## palladium rhodium telluride (PdRh3Te8) (No. 12)
r2SCAN+rVV10 results
volume-specific absorption cross-section σ_abs/V of a small sphere in H₂O (400–700 nm): 16 μm²/μm³
volume-specific absorption cross-section σ_abs/V of a small sphere in H₂O (700–1350 nm): 5.1 μm²/μm³

## praseodymium nickel germanide (Pr3Ni4Ge4) (No. 71)
DFT (r2SCAN) results
absorptive part of the interband relative permittivity at 3 eV: 8.9
absorptive part of the interband relative permittivity at 5 eV: 9.0

## Al2Ga2GeO8 (No. 12)
r2SCAN shifted to the HSE06 gap results
direct absorption edge (α = 1 μm⁻¹): 5.77 eV
computed absorption onset relative to the band gap: 0.66 eV
direct absorption edge (α = 10 μm⁻¹): 6.55 eV
coefficient of direct absorption for 589 nm light: 0.00 per μm
theoretical maximum power conversion efficiency of a 0.5 μm thick solar cell from direct absorption: 0.0 %

## ordered KI0.375Br0.5Cl0.125 (No. 166)
r2SCAN+rVV10 results
closest K–Br contact distance: 3.26 Å
closest K–Cl contact distance: 3.29 Å
closest K–I contact distance: 3.43 Å

## intermetallic WRhIr (No. 11)
DFT (r2SCAN) results
5d-projected local density of states at the Fermi level per eV per tungsten atom: 0.53
4d-projected local density of states at the Fermi level per eV per rhodium atom: 0.58
5d-projected local density of states at the Fermi level per eV per iridium atom: 0.50

## PtPb4 (P4/nbm)
DFT (r2SCAN) results
Fermi-level DOS including spin-orbit effects: 0.48 per eV per atom

## PuHCl4 (P-1)
r2SCAN+rVV10 results
formation energy from the elements: -1.83 eV/atom

## C12H15BrN2O2 (No. 11)
hybrid DFT (HSE06) results
computed smallest valence-to-conduction band separation at the same k-point: 4.18 eV
computed energy gap including spin-orbit interaction: 4.18 eV

## barium ytterbium magnesium arsenide (BaYbMgAs2) (No. 36)
r2SCAN+rVV10 results
5d-projected local density of states at the Fermi level per eV per barium atom: 0.015
5d-projected local density of states at the Fermi level per eV per ytterbium atom: 0.010
4f-projected local density of states at the Fermi level per eV per ytterbium atom: 1.43
4s-projected local density of states at the Fermi level per eV per arsenic atom: 0.00
4p-projected local density of states at the Fermi level per eV per arsenic atom: 0.009

## lanthanum gadolinium vanadium oxide (LaGd3V4O16) (No. 21)
DFT (r2SCAN) results
5d orbital population per La atom (occupied states): 1.1
normalized first moment of the occupied La 5d projected density of states about the VBM: -2.45 eV
4f orbital population per La atom (occupied states): 0.2
normalized first moment of the occupied La 4f projected density of states about the VBM: -1.48 eV
5d orbital population per Gd atom (occupied states): 1.1
normalized first moment of the occupied Gd 5d projected density of states about the VBM: -2.46 eV

## intermetallic ScHf3Pt12 (No. 123)
DFT (r2SCAN) results
closest Hf–Pt contact distance: 2.79 Å
first-neighbor distance r(Pt–Pt): 2.82 Å
closest Sc–Pt contact distance: 2.83 Å

## intermetallic Y6CuAl2 (No. 136)
DFT (r2SCAN) results
formation energy from the elements: -0.23 eV/atom

## Rb4AuI2Br (P2/m)
r2SCAN+rVV10 results
splitting of the top two valence bands: 0.30 eV

## intermetallic NiPd3Ga4 (No. 146)
DFT (r2SCAN) results
bulk modulus K: 151 GPa

## AlMgO5P (No. 14)
DFT (r2SCAN) results
average atomic basin volume of magnesium from Bader analysis: 5.0 Å³
average atomic basin volume of aluminum from Bader analysis: 3.5 Å³
average atomic basin volume of phosphorus from Bader analysis: 2.7 Å³
average atomic basin volume of oxygen from Bader analysis: 16.7 Å³

## LaPdZn3 (P63/mmc)
DFT (r2SCAN) results
ε′(633 nm): -7.4
imaginary permittivity ε″ at 633 nm: 19

## CMn2ScSi2Y (No. 8)
DFT (r2SCAN) results
elastic constant C44: 98.8 GPa
elastic constant C55: 80.9 GPa
elastic constant C66: 71.6 GPa
elastic constant C15: 16.2 GPa
elastic constant C25: -0.4 GPa
elastic constant C35: -7.3 GPa

## lanthanum palladium copper antimonide (La2Pd3CuSb4) (No. 115)
DFT (r2SCAN) results
5d-projected local density of states at the Fermi level per eV per lanthanum atom: 0.43
4f-projected local density of states at the Fermi level per eV per lanthanum atom: 0.11
4d-projected local density of states at the Fermi level per eV per palladium atom: 0.21
3d-projected local density of states at the Fermi level per eV per copper atom: 0.088
5s-projected local density of states at the Fermi level per eV per antimony atom: 0.030
5p-projected local density of states at the Fermi level per eV per antimony atom: 0.29

## cesium silver copper fluoride (Cs3Ag2CuF9) (No. 164)
DFT (r2SCAN) results
silver site moment: -0.16 Bohr magnetons
copper site moment: 1.03 Bohr magnetons

## C14H20CoSi2 (No. 4)
hybrid DFT (HSE06) results
computed smallest valence-to-conduction band separation at the same k-point: 2.33 eV

## ordered La4Sn0.5Ge2.5 (No. 82)
DFT (r2SCAN) results
5d orbital population per La atom (occupied states): 2.0
DOS-weighted average of E − EF over occupied La 5d states: -1.83 eV
4f orbital population per La atom (occupied states): 0.1
DOS-weighted average of E − EF over occupied La 4f states: -1.14 eV
5s orbital population per Sn atom (occupied states): 1.3
DOS-weighted average of E − EF over occupied Sn 5s states: -6.84 eV

## intermetallic Ba3NiZn2 (No. 62)
DFT (r2SCAN) results
Drude plasma frequency: 1.68 eV
√⟨v_F²⟩: 2.11 ×10⁵ m/s
interconnect figure of merit ρλ: 39.8 ×10⁻¹⁶ Ω m²
ħω_p,min: 1.31 eV
ωp,max: 1.94 eV
ρλ product along the best axis: 31.7 ×10⁻¹⁶ Ω m²

## KPa(PO4)2 (P-3)
hybrid DFT (HSE06) results
computed VBM–CBM gap: 4.46 eV

## strontium lanthanum silicide (Sr3LaSi8) (No. 115)
DFT (r2SCAN) results
elastic constant C11: 104 GPa
elastic constant C12: 39.8 GPa
elastic constant C13: 31.0 GPa
elastic constant C33: 177 GPa
elastic constant C44: 47.6 GPa
elastic constant C66: 43.5 GPa